First-principles data

Fe on Bi's site in rhombohedral Bi2Te3 (R-3m) (in the growth that favours it most, with chemical potentials relative to the elements of -0.1 eV for Fe and -0.52 eV for Bi) was studied in r²SCAN+rVV10 with HSE06 band edges (remark: the defect may not keep this charge in a larger cell; not checked against measurements), where its formation energy with Fermi level at valence band top (charge +3) equals 1.40 eV and its formation energy with Fermi level at valence band top (charge +2) equals 1.20 eV.
Within r²SCAN with HSE06 band edges, Re$_{Dy}$ in Dy$_{2}$O$_{3}$ (Ia$\bar{3}$) (site 8a, first shell 6 × O at 2.28 Å on average, in the dopant's best-case growth limit, with Re at 0 eV and Dy at -5.42 eV versus their elemental reference phases) (remark: the guest's 4f shell is frozen; not checked against measurements) is found to have a formation energy with Fermi level at valence band top (charge +3) of -5.84 eV, a formation energy with Fermi level at valence band top (charge +2) of -4.00 eV, a formation energy with Fermi level at valence band top (charge +1) of -1.66 eV, a formation energy with Fermi level at valence band top (charge 0) of 2.75 eV, a formation energy with Fermi level at valence band top (charge -1) of 8.04 eV and a formation energy with Fermi level in mid gap of 1.07 eV.